First-principles data

r2SCAN+rVV10 gives intermetallic ZrCoGa2 (Cmcm, orthorhombic) a mean atomic volume of 15 Å3/atom. PET-MAD-S 1.6 (machine-learned potential) predicts that AlGaMgSSe2Te (P1, triclinic) has a mean atomic volume of 26 Å3/atom. BEEF-vdW gives AgZnAlSe3 (P1) a mean atomic volume of 25 Å3/atom. SevenNet-0 (machine-learned potential) predicts that Sr2AgCuO4 (P4/mmm) has a mean atomic volume of 14 Å3/atom. PBEsol gives intermetallic Y3NiSn5 (P-62m, hexagonal) a mean atomic volume of 24 Å3/atom. HSE06 gives MoMn2Si (molybdenum manganese silicide) (C2/m, monoclinic) a mean atomic volume of 12 Å3/atom. r2SCAN gives AgCuIn2S4 (silver copper indium sulfide) (I-42m, tetragonal) a mean atomic volume of 23 Å3/atom. PBEsol gives PtFeO2 (platinum iron oxide) (R-3m, rhombohedral) (remark: doubtful) a mean atomic volume of 10 Å3/atom. r2SCAN gives intermetallic TiNbVSn (F-43m, cubic) (remark: doubtful) a mean atomic volume of 17 Å3/atom. PBEsol predicts that Al4InN2P3 (R3m, rhombohedral) has a mean atomic volume of 17 Å3/atom. PBEsol predicts that MoPt2Si2Ge (Pmc21) has a mean atomic volume of 15 Å3/atom. r2SCAN0 gives Cs2Ca2AsSb (P4mm) a mean atomic volume of 40 Å3/atom. r2SCAN gives intermetallic Sr2Ca4La (P3m1, trigonal) a mean atomic volume of 46 Å3/atom. r2SCAN predicts that InHf3Zr2N4 (indium hafnium zirconium nitride) (Cm, monoclinic) has a mean atomic volume of 14 Å3/atom. PET-OMat-S+D3(BJ) (machine-learned potential) predicts that Al2S3 (aluminum sulfide) (Cmc2_1, orthorhombic) has a mean atomic volume of 19 Å3/atom. MACE-MPA-0 (machine-learned potential) predicts that intermetallic Mg8In3 (C2/m, monoclinic) has a mean atomic volume of 23 Å3/atom. PET-OMat-S+D3(BJ) (machine-learned potential) predicts that Br2Cl3Cs2HfI (Fmm2, orthorhombic) has a mean atomic volume of 36 Å3/atom. r2SCAN gives AsMoP (Cmc2_1, orthorhombic) a mean atomic volume of 16 Å3/atom. HSE06 predicts that Hf3InP (hafnium indium phosphide) (Cmcm, orthorhombic) has a mean atomic volume of 21 Å3/atom. HSE06 predicts that intermetallic ScTaAu8 (P4/m, tetragonal) has a mean atomic volume of 17 Å3/atom. PBEsol gives Ba2MgP2 (barium magnesium phosphide) (Cmc2_1, orthorhombic) a mean atomic volume of 29 Å3/atom. r2SCAN gives Sn3SiGe (Imm2) a mean atomic volume of 29 Å3/atom. PBEsol gives ordered Ba1.5Sr0.25Ca1.25Mg (C2/m, monoclinic) a mean atomic volume of 43 Å3/atom. MACE-MPA-0 (machine-learned potential) gives intermetallic Ca3Zn4 (Immm, orthorhombic) a mean atomic volume of 25 Å3/atom. BEEF-vdW predicts that AgBr2Cl2LiTl2 (Pmm2, orthorhombic) has a mean atomic volume of 31 Å3/atom. rVV10 gives PtNiS4 (platinum nickel sulfide) (P-1, triclinic) a mean atomic volume of 18 Å3/atom. r2SCAN predicts that Y2Sb (yttrium antimonide) (P4/nmm, tetragonal) has a mean atomic volume of 28 Å3/atom. PBEsol gives Mn2RhAuSb2 (manganese rhodium gold antimonide) (P-4m2, tetragonal) a mean atomic volume of 20 Å3/atom. PBEsol predicts that ordered InTe0.4Se0.4S0.2 (R3m, rhombohedral) has a mean atomic volume of 26 Å3/atom. PET-OMat-S (machine-learned potential) predicts that intermetallic PtZnAg7 (Imm2, orthorhombic) has a mean atomic volume of 17 Å3/atom. HSE06 predicts that BiP2SbSn2Zn2 (P1, triclinic) has a mean atomic volume of 27 Å3/atom. PBEsol gives ordered Cd0.6Zn0.4Se0.6Te0.2S0.2 (Cm, monoclinic) a mean atomic volume of 26 Å3/atom.